Simulation summary

the study of a defect in DD-RSH-CAM (with r²SCAN's lattice and size correction) gives hydrogen in an interstitial position in Pb3O4 (trilead tetraoxide) (P4_2/mbc) a defect's acceptor level by DD-RSH-CAM, above the valence-band top of 2.15 eV, a defect's deepest level by DD-RSH-CAM, from the nearer band edge of 0.74 eV, an interstitial hydrogen's donor level below the conduction-band bottom, by DD-RSH-CAM of 0.74 eV and a formation energy of interstitial H⁺ at the valence-band top, from H2 gas, by DD-RSH-CAM of -1.84 eV.